Calculated properties

At the vdW-DF3-opt2 level, zinc blende aluminum nitride shows a TO phonon at Γ of 650 cm⁻¹. In experiments on it, the zone-centre TO phonon is 655 cm⁻¹ (zincblende).

At the vdW-DF3-opt2 level, zinc telluride (ZnTe) shows a TO phonon at Γ of 175 cm⁻¹. In experiments on ZnTe (F-43m), the zone-centre TO phonon is 177 cm⁻¹ (zincblende, bulk sample).

According to HSEsol, orthorhombic terbium manganite (remark: the highest polar mode's) has a TO phonon at Γ of 617 cm⁻¹.

According to BLYP, ytterbium telluride (YbTe) (Fm-3m) has a TO phonon at Γ of 91.6 cm⁻¹. In experiments on it, the zone-centre TO phonon is 98 cm⁻¹ (IR).

At the DFT-PBE level, rock salt europium sulfide shows a TO phonon at Γ of 196 cm⁻¹. In experiments on EuS (Fm-3m), the zone-centre TO phonon is 186.5 cm⁻¹ (cubic, 2 K, IR measurement).

At the BEEF-vdW level, calcium oxide (CaO) shows a TO phonon at Γ of 252 cm⁻¹. In experiments on CaO (Fm-3m), the zone-centre TO phonon is 8.8 THz, or 294 cm⁻¹ (rock salt, 293 K, inelastic neutron scattering).

At the PBEsol+U, on the crystal relaxed again in that level, rutile manganese(II) fluoride (remark: the highest polar mode's) shows a TO phonon at Γ of 352 cm⁻¹.

At the r2SCAN+rVV10 level, hexagonal cadmium selenide (remark: the highest polar mode's) shows a TO phonon at Γ of 169 cm⁻¹. When it is measured, the zone-centre TO phonon is 172 cm⁻¹ (wurtzite, E1 (E perpendicular to c)).

At the r2SCAN+rVV10 level, TbPO4 (I41/amd) (remark: the highest polar mode's) shows a TO phonon at Γ of 1060 cm⁻¹.

At the BEEF-vdW level, B3 aluminum phosphide shows a TO phonon at Γ of 430 cm⁻¹. When it is measured, the zone-centre TO phonon is 439 cm⁻¹ (sphalerite, 298 K).

At the rev-vdW-DF2 level, potassium iodide (KI) (Fm-3m) shows a TO phonon at Γ of 105 cm⁻¹. In the lab, it shows a zone-centre TO phonon of 101.8 cm⁻¹ (300 K).

At the PBE+D3 level, YAG (YAG) (Ia-3d) (remark: the highest polar mode's) shows a TO phonon at Γ of 774 cm⁻¹.

According to PBEsol+U, NaCl-type thulium monotelluride (4f electrons not frozen in the core) has a TO phonon at Γ of 111 cm⁻¹. As measured, it has a zone-centre TO phonon of 115 cm⁻¹ (IR reflectivity).

At the rev-vdW-DF2 level, rock-salt PbTe (Fm-3m) shows a TO phonon at Γ of 38.3 cm⁻¹. In the lab, it shows a zone-centre TO phonon of 31 cm⁻¹ (NaCl structure).

At the rev-vdW-DF2 level, B1 cadmium oxide shows a TO phonon at Γ of 250 cm⁻¹. Experimentally, it has a zone-centre TO phonon of 262 cm⁻¹.

According to BEEF-vdW, calcium fluoride (CaF2) (Fm-3m) has a TO phonon at Γ of 215 cm⁻¹. Measurements on it find a zone-centre TO phonon of 257 cm⁻¹ (fluorite, F1u mode, infrared).

According to vdW-DF-cx, magnesium oxide (MgO) has a TO phonon at Γ of 385 cm⁻¹. Measurements on it find a zone-centre TO phonon of 403 cm⁻¹ (infrared absorption maximum).

At the r2SCAN+rVV10 level, zinc-blende ZnS (F-43m) shows a TO phonon at Γ of 279 cm⁻¹. Experiment gives ZnS (F-43m) a zone-centre TO phonon of 271 cm⁻¹ (cubic, 298 K, Raman scattering).

At the AM05 level, rock salt calcium selenide (Fm-3m) shows a TO phonon at Γ of 176 cm⁻¹. As measured, it has a zone-centre TO phonon of 168 cm⁻¹.

At the revPBE+D3 level, lithium fluoride (LiF) shows a TO phonon at Γ of 318 cm⁻¹. In experiments on LiF (Fm-3m), the zone-centre TO phonon is 306 cm⁻¹ (NaCl type, infrared absorption).

At the r2SCAN+rVV10 level, α-cesium chloride (Pm-3m) shows a TO phonon at Γ of 107 cm⁻¹. As measured, it has a zone-centre TO phonon of 100 cm⁻¹ (CsCl type, infrared absorption).

According to revPBE, lithium trivanadate (LiV3O8) (P2_1/m) (remark: the highest polar mode's) has a TO phonon at Γ of 1006 cm⁻¹.

At the PBE+D3 level, cubic spinel zinc gallate (remark: the highest polar mode's) shows a TO phonon at Γ of 535 cm⁻¹.

At the PBEsol, harmonic, on the crystal relaxed again in that level, rock salt chromium nitride (Fm-3m) (remark: relaxed again into space group Pmmn) shows a TO phonon at Γ of 551 cm⁻¹.